DFT results

Within r2SCAN, Ag$_{2}$Zn(CO$_{3}$)$_{2}$ (R-3, no. 148) is found to have a formation energy of -1.14 eV per atom.
Within r2SCAN+D3, La3GdO4Cl4 (P4mm) is found to have a formation energy of -3.54 eV per atom.
Within r2SCAN, ZrRhB (P63/mmc) is found to have a formation energy of -0.58 eV per atom.
Rb2CrCl4 (P42/mnm) was studied in r2SCAN+rVV10, where its formation energy equals -1.91 eV per atom.